sX-LDA run on Sn2SeTe, sheet finished: theoretical smallest direct gap = 0.749 eV
PBE0 run on SrZrO3 (space group Pnma), +1% biaxial strain in the (100) plane finished: theoretical smallest direct gap = 6.038 eV